Simulation summary

crystal & system & theory & remark & activation energy of the reaction from the adsorbed state, from the local Arrhenius slope at 250 °C [eV] & decadic logarithm of the rate coefficient in s⁻¹ for reaction out of the adsorbed state at 250 °C & log10 of the reverse rate constant in s⁻¹ at 250 °C & Ea,des of the gaseous product at 250 °C (Arrhenius) [eV] & log10 k in s⁻¹ for the product desorption step at 250 °C & base-10 logarithm of the reactive sticking coefficient, 250 °C \\
\hline
amorphous SiO2 with 4.1 OH per nm² & reaction O-H* + Hf(OtBu)4 → O-Hf(OtBu)3* + tBuOH (Hf(OtBu)4 = tetrakis(tert-butoxo)hafnium) at a full inhibitor layer of (dimethylamino)trimethylsilane (bound by SiMe3(NMe2) + H* → SiC3H9* + C2H7N; 2.8 per nm²), less one molecule per cell,, 1.45 nm² cell, gas at 10 Pa & transition-state theory on rev-vdW-DF2//r²SCAN+rVV10 & not checked against measurements; one patch of a glass that a learned potential made; the slab has a lower form; with estimated vibrations & 0.73 & 3.8 & 7.1 & 0.40 & 11.5 & -10.3 \\